First-principles data

r2SCAN run on cubic Ni3Si (Pm-3m), Rh substitutional on Si, rich limits set by the pure elements or spontaneous vacancies, ignoring other compounds (remark: not checked against measurements) finished: heat of solution of bulk rhodium at the Ni-rich limit = 1.29 eV, heat of solution of bulk rhodium at the Si-rich limit = 3.03 eV
PBE0-D3(BJ) on r2SCAN+rVV10 geometries run on glassy As2Se3, one NO molecule, at one cell's lowest site, centred 2.9 Å from the nearest atom of the undisturbed glass, closest contact N to Se 2.86 Å (remark: not checked against measurements; a learned potential made the glass; the search can miss sites where the gas takes an electron or reacts) finished: ΔE_sol (free gas → dissolved state, negative if exothermic) = -0.19 eV
PBEsol on rescaled r2SCAN geometries run on hexagonal NbB2 (P6/mmm), V_B–H complex, H next to 1 B, including the vacancy's formation, H taken from H2 gas, removed B referred to the pure element (remark: not checked against measurements; the real crystal is probably full of vacancies, unlike this ideal one) finished: dissolution energy neglecting zero-point vibrations = 0.94 eV, solution energy with zero-point vibrational energy (ZPVE) evaluated at the r2SCAN level = 1.02 eV
PBEsol on r2SCAN geometries run on additional indium atom in the amorphous Ti38B25N37 matrix, relaxed from the largest voids, mean over sites (remark: not checked against measurements; a learned potential made the glass) finished: formation energy in the In-rich limit (bulk In reference) = 1.61 eV
r2SCAN run on hexagonal TaN (P-62m), Na interstitial (remark: not checked against measurements; may not be converged with the cell's size) finished: Na defect formation energy (reference: elemental bulk Na) = 9.70 eV
r2SCAN run on hexagonal WC (P-6m2), K substitutional on W (remark: not checked against measurements; may not be converged with the cell's size) finished: K impurity formation energy, referenced to bulk K and bulk W = 11.17 eV
RPBE on r2SCAN geometries run on additional niobium atom in the amorphous TiSi matrix, relaxed from the largest voids, mean over sites (remark: not checked against measurements; a learned potential made the glass) finished: formation energy in the Nb-rich limit (bulk Nb reference) = -0.02 eV
RPBE on r2SCAN geometries run on hexagonal NbSi2 (P6222), Au substitutional on Si (remark: not checked against measurements) finished: Au impurity formation energy, referenced to bulk Au and bulk Si = 1.63 eV
PBEsol on rescaled r2SCAN geometries run on orthorhombic Ni2Si (Pnma), V_Ni–He complex, the lowest of the inequivalent Ni sites, He next to 5 Si and 8 Ni, including the vacancy's formation, He taken from He gas, removed Ni referred to the pure element (remark: not checked against measurements) finished: dissolution energy neglecting zero-point vibrations = 3.06 eV, solution energy with zero-point vibrational energy (ZPVE) evaluated at the r2SCAN level = 3.17 eV
optB86b-vdW on r2SCAN geometries run on NiSi2 (Fm-3m), Ga on Si's site (remark: not checked against measurements) finished: Ga impurity formation energy, referenced to bulk Ga and bulk Si = -0.23 eV
r2SCAN run on orthorhombic RhSi (Pnma), Sn substitutional on Si, rich limits set by the pure elements or spontaneous vacancies, ignoring other compounds (remark: not checked against measurements) finished: heat of solution of bulk tin at the Rh-rich limit = -0.31 eV, heat of solution of bulk tin at the Si-rich limit = 1.38 eV
RPBE on r2SCAN geometries run on additional ruthenium atom in the amorphous MoN matrix, relaxed from the largest voids, mean over sites (remark: not checked against measurements; a learned potential made the glass) finished: formation energy in the Ru-rich limit (bulk Ru reference) = 1.15 eV
PBEsol on rescaled r2SCAN geometries run on cubic RhAl (Pm-3m), P interstitial, most stable site, P next to 2 Al and 4 Rh, P taken from PH3 with release of H2 (remark: not checked against measurements; the small cell strains the interstitial, raising its energy) finished: dissolution energy neglecting zero-point vibrations = 5.39 eV, solution energy with zero-point vibrational energy (ZPVE) evaluated at the r2SCAN level = 5.24 eV
r2SCAN+rVV10 on r2SCAN geometries run on additional gold atom in the amorphous SiO2 matrix, charge 0, mean over cells' lowest sites (remark: not checked against measurements; a learned potential made the glass) finished: formation energy in the Au-rich limit (bulk Au reference) = 3.14 eV, solution energy relative to a free gold atom = -0.67 eV
HSE06 on r2SCAN geometries run on additional tungsten atom in the amorphous HfAl2O5 matrix, charge 0, mean over cells' lowest sites (remark: not checked against measurements; a learned potential made the glass; the glass settled further in some cells) finished: solution energy relative to a free tungsten atom = -2.54 eV
RPBE on r2SCAN geometries run on an extra Ta atom in amorphous Ti35Al15N50, relaxed from the largest voids, mean over sites (remark: not checked against measurements; a learned potential made the glass; an estimate, as the glass settled further at some sites) finished: formation energy in the Ta-rich limit (bulk Ta reference) = 0.43 eV
RPBE on r2SCAN geometries run on orthorhombic TiSi2 (Cmcm), Au substitutional on Si, the lowest of the inequivalent sites, rich limits set by the pure elements or spontaneous vacancies, ignoring other compounds (remark: not checked against measurements) finished: heat of solution of bulk gold at the Ti-rich limit = -0.51 eV, heat of solution of bulk gold at the Si-rich limit = 0.18 eV
r2SCAN run on an extra Zr atom in hydrogenated amorphous silicon carbonitride (SiCN:H) with 39% H, charge 0, mean over cells' lowest sites (remark: not checked against measurements; the glass is a bond-switching model) finished: formation energy in the Zr-rich limit (bulk Zr reference) = 0.08 eV, solution energy relative to a free zirconium atom = -5.58 eV
r2SCAN run on tetragonal Ta4N5 (I4/m), Sb substitutional on Ta (remark: not checked against measurements) finished: Sb impurity formation energy, referenced to bulk Sb and bulk Ta = 6.74 eV
optB86b-vdW on r2SCAN geometries run on hexagonal Ti2AlC (P63/mmc), Au interstitial (remark: not checked against measurements) finished: Au defect formation energy (reference: elemental bulk Au) = 0.19 eV
r2SCAN on r2SCAN+rVV10 geometries run on amorphous GeSe2, one He atom, at one cell's lowest site, centred 3.45 Å from the nearest atom of the undisturbed glass, closest contact He to Se 3.47 Å (remark: not checked against measurements; a learned potential made the glass) finished: ΔE_sol (free gas → dissolved state, negative if exothermic) = 0.02 eV
r2SCAN+rVV10 on rescaled r2SCAN geometries run on HfN (Fm-3m), I trapped at a vacancy of Hf, I next to 6 N and 12 Hf, including the vacancy's formation, I taken from HI with release of H2, removed Hf referred to the pure element (remark: not checked against measurements) finished: dissolution energy neglecting zero-point vibrations = 8.54 eV, solution energy with zero-point vibrational energy (ZPVE) evaluated at the r2SCAN level = 8.56 eV
r2SCAN+rVV10 on rescaled r2SCAN geometries run on cubic TaC (Fm-3m), V_Ta–P complex, P next to 3 C, including the vacancy's formation, P taken from P2 gas, removed Ta referred to the pure element (remark: not checked against measurements) finished: dissolution energy neglecting zero-point vibrations = 3.54 eV, solution energy with zero-point vibrational energy (ZPVE) evaluated at the r2SCAN level = 3.57 eV
optB86b-vdW on r2SCAN geometries run on cubic RuTi (Pm-3m), In substitutional on Ru, rich limits set by the pure elements or spontaneous vacancies, ignoring other compounds (remark: not checked against measurements) finished: heat of solution of bulk indium at the Ru-rich limit = 2.22 eV, heat of solution of bulk indium at the Ti-rich limit = 0.70 eV